post-reaction complex of the gas-phase protolysis Sb(N(CH3)2)3 + N2H4 → Sb(N(CH3)2)2(NH2NH) + HN(CH3)2, singlet spin state
functional: ωB97M-V//ωB97X-D3(BJ)
remark: not checked against measurements
H_rel (298 K, separated reactants as zero): -25.3 kJ mol⁻¹